DFT (PBE) gives Sc2AgCu (P4mm) (on the lattice of Ti2AgCu) a D(E) averaged from about 0.2 eV below to about 0.2 eV above EF of 0.940 states/eV per atom and a mean carrier speed at the Fermi energy of 1.712 10⁵ m/s.
DFT (PBE) gives WZrS₂Te₂ (P6̄m2, No. 187) (biaxially strained by +1.5% in the (0001) plane, cell otherwise fixed) a D(E) averaged from about 0.2 eV below to about 0.2 eV above EF of 0.487 states/eV per atom.